Computed values

clean (-111)-oriented monoclinic ZrO2 surface, surface Zr atom (bonded to 6 O, and to O of the adsorbate; 1.4 Å below the adsorbate-free surface's top heavy atom; one of 2 alike) beside reacted EtCOOH (split into C3H5O2 (on Zr) and H (on O)), adsorbate coverage of 0.75 per nm²
functional: r²SCAN ΔSCF on r²SCAN+rVV10 geometries
remark: its lab check passed, but had no case like this; other products may be lower; less sure for a transition metal in a compound
Zr 3d5/2 binding energy shift relative to the substrate peak: -0.03 eV
Zr 3d5/2 XPS shift due to initial-state effects, measured from the substrate's own peak: -0.10 eV
final-state contribution to the Zr 3d5/2 core-level shift relative to the substrate peak: 0.07 eV